Calculated properties

Formula; Case; Method; Remark; Result
Ga substituting for one Al atom at a depth of 2.7 Å in Al-terminated γ-TiAl(110); indices of the four-atom cell; BEEF-vdW on rescaled rev-vdW-DF2 geometries; the same calculation in rev-vdW-DF2 missed its lab check on pure metals; "substitution energy of Ga for Al (Ga referenced to gas-phase GaH3 minus 3/2 H2, Al to solid Al) -1.41 eV; segregation energy ΔE_seg referenced to a like site 5.5 Å beneath the surface (negative values favour this site) 0.02 eV"
single Sc-for-Mo substitution 1.1 Å under the terminating Si plane of tetragonal MoSi2(112); -; BEEF-vdW on rescaled rev-vdW-DF2 geometries; the same calculation in rev-vdW-DF2 missed its lab check on pure metals; "E_f(Sc_Mo) with respect to solid Sc and Mo 0.56 eV; segregation energy ΔE_seg referenced to a like site 5.0 Å beneath the surface (negative values favour this site) -0.90 eV"
single As-for-Ta substitution 0.8 Å under the terminating Si plane of TaSi2(10-12); As relaxes off the site; r2SCAN+rVV10 on rescaled rev-vdW-DF2 geometries; the same calculation in rev-vdW-DF2 missed its lab check on pure metals; substitution energy of As for Ta (As referenced to gas-phase AsH3 minus 3/2 H2, Ta to solid Ta) 1.01 eV
NiAl(110) slab with one In atom substituted at the Al site 4.2 Å below its Al/Ni-terminated surface; -; BEEF-vdW on rescaled rev-vdW-DF2 geometries; the same calculation in rev-vdW-DF2 missed its lab check on pure metals; substitution energy of In for Al (In referenced to gas-phase InH3 minus 3/2 H2, Al to solid Al) -0.39 eV
single germanium atom substituted into the iridium lattice 2.2 Å beneath the (111) face; -; RPBE on rescaled rev-vdW-DF2 geometries; the same calculation in rev-vdW-DF2 missed its lab check on pure metals; "E_f(Ge_Ir) with respect to solid Ge and Ir 0.26 eV; segregation energy ΔE_seg referenced to a like site 4.4 Å beneath the surface (negative values favour this site) -0.33 eV"
H in place of one Sc atom 2.6 Å below the Al/Sc-terminated Al3Sc(111) surface; H sits at the side of the vacancy, whose formation is included; BEEF-vdW on rescaled rev-vdW-DF2 geometries; "the same calculation in rev-vdW-DF2 missed its lab check on pure metals; metastable, as the impurity lies lower away from the site"; "substitution energy (H taken from gaseous ½ H2, Sc returned to solid Sc) 2.67 eV; segregation energy ΔE_seg referenced to a like site 4.9 Å beneath the surface (negative values favour this site) -0.42 eV"
P in place of one N atom 4.3 Å below the TiN(100) surface; -; BEEF-vdW on rescaled rev-vdW-DF2 geometries; the same calculation in rev-vdW-DF2 missed its lab check on pure metals; substitution energy (P taken from gaseous PH3 minus 3/2 H2, N returned to gaseous NH3 minus 3/2 H2) 3.16 eV
amorphous TiN with one Ti atom replaced by Ta; mean over sites; PBEsol on r2SCAN geometries; "not checked against measurements; a learned potential made the glass"; substitution energy relative to bulk Ta and bulk Ti 0.98 eV